Simulation summary

| formula | symmetry | case | method | remark | separation of the tantalum–nitrogen neighbours most extended by the load at 35% applied tensile strain [Å] | separation of the tantalum–nitrogen neighbours most extended by the load at 37.5% applied tensile strain [Å] | separation of the tantalum–nitrogen neighbours most extended by the load at 40% applied tensile strain [Å] |
|---|---|---|---|---|---|---|---|
| TaN | P-62m | ε-phase, tensile loading axis [0001], lateral and shear stresses relaxed | DFT (r2SCAN) | past the first instability in r2SCAN | 2.491 | 2.517 | 2.542 |